[ωB97M-V/SMD//B3LYP-D4 with no outer waters] [Pt(C₂H₈N₂)(H₂O)₂]²⁺ in aqueous solution, square planar, singlet, ligand bound by 2 amine N; ligand, in any protonation state: ethylenediamine: Wiberg bond order of the Pt–N(amine) bond = 0.52, WBI(Pt–OH₂) = 0.29